Relaxed structures from a DFT study of the gas-phase addition CrO2Cl2 + NH3 → CrO(NH2)(OH)Cl2

They can include metastable forms and fragments. Learned potentials proposed many of the starting structures.

A free molecule (2 Cl, 1 Cr, 3 H, 1 N and 2 O atoms, singlet), relaxed in ωB97X-D3(BJ):
9
pbc="F F F"
Cr -0.295 0.444 0.2
Cl 1.722 -0.356 0.875
Cl -2.249 -0.155 -0.602
N 0.466 -0.574 -1.323
H 1.198 -0.214 -1.932
H 0.317 -1.573 -1.443
O -0.891 0.277 1.854
H -0.175 0.245 2.505
O -0.093 1.906 -0.136

A free molecule (2 Cl, 1 Cr, 3 H, 1 N and 2 O atoms, triplet), relaxed in ωB97X-D3(BJ):
9
pbc="F F F"
Cr -0.268 0.456 0.219
Cl 1.758 -0.291 0.872
Cl -2.198 -0.127 -0.661
N 0.456 -0.598 -1.31
H 1.127 -0.239 -1.985
H 0.303 -1.599 -1.405
O -0.899 0.245 1.854
H -0.199 0.23 2.522
O -0.08 1.923 -0.106
